DFT results

monoclinic K3La2USe6 (C2/m) by hybrid DFT (HSE06) → calculated Eg^dir 1.40 eV